- TaCl5 adsorbed on Al-terminated Al3Ta(110) precovered with 3.6 CH3CH(CH2)CH3 per nm², 1.4 nm² cell: rev-vdW-DF2 (remark: a rough estimate, and no saddle; the path's top lies elsewhere) barrier to passage of the molecule through the surface layer, measured from the gas phase 0.70 eV
- MoBr4_ad on the Si termination of tetragonal MoSi2(112) already bearing Br adatoms at an areal density of 6.5 nm⁻², surface cell area 1.24 nm²: optB88-vdW//rev-vdW-DF2 (remark: the layer has a lower arrangement that the search missed; a rough estimate, and no saddle; the path's top lies elsewhere) barrier to passage of the molecule through the surface layer, measured from the gas phase 1.70 eV
- adsorbed Al(CH3)3 on Rh(111) with preadsorbed CH3 at 7.0 per nm², surface cell area 1.01 nm²: optB88-vdW//rev-vdW-DF2 (remark: a rough estimate, and no saddle; the path's top lies elsewhere) barrier to passage of the molecule through the surface layer, measured from the gas phase 0.06 eV
- N2O adsorbed on Ir(111) precovered with 3.1 acac per nm², 1.61 nm² cell, acac: acetylacetonate: RPBE//rev-vdW-DF2 (remark: the layer has a lower arrangement that the search missed; the search may have missed a lower arrangement of the layer; a rough estimate, and no saddle) barrier to passage of the molecule through the surface layer, measured from the gas phase 1.00 eV
- Si3H8 adsorbed on the Si-terminated NbSi2(10-12) surface pre-covered by 6.5 Br nm⁻², surface cell area 1.53 nm²: RPBE//rev-vdW-DF2 (remark: a rough estimate, and no saddle) barrier to passage of the molecule through the surface layer, measured from the gas phase 1.75 eV
- adsorbed MoOF4 on Mo(110) with preadsorbed CO at 10.7 per nm², surface cell area 1.12 nm²: optB88-vdW//rev-vdW-DF2 (remark: a rough estimate, and no saddle; the path's top lies elsewhere) barrier to passage of the molecule through the surface layer, measured from the gas phase 0.35 eV
- AlH(CH3)2* on Al/Sc-terminated Al3Sc(111) precovered with 8.6 CH3/nm², surface cell area 1.16 nm²: rev-vdW-DF2 (remark: a rough estimate, and no saddle; the path's top lies elsewhere) barrier to passage of the molecule through the surface layer, measured from the gas phase 0.52 eV
- Al(CH3)2Cl/RuAl(100) (Al termination, CO precoverage 11.2 nm⁻²), surface cell area 1.07 nm²: optB88-vdW//rev-vdW-DF2 (remark: a rough estimate, and no saddle) barrier to passage of the molecule through the surface layer, measured from the gas phase 3.12 eV